DFT results

At the r2SCAN meta-GGA level, Fe2 Ir3 Mn2 Ni1 (P4mm, no. 99) shows a formation energy of -0.25 eV atom⁻¹.